Simulation summary

Crystal & Space group & Method & Remark & E_mix (ref. BaNiGe3 and BaPtGe3, both I4mm) [meV per atom] \\
\hline
Ba2NiPtGe6 & Amm2, #38 & LDA & doubtful: it includes the strain energy of another functional's geometry & -1.260 \\